DFT results

When SrCaPb2TeS3 [Pm, No. 6] is calculated with r²SCAN, the mean distance from the Pb site to its 6 nearest neighbours is 3.114 Å.

We ran r²SCAN on Pb6SSe3Te2 [C2/m, No. 12] and found that its mean distance from the Pb site to its 6 nearest neighbours is 3.136 Å.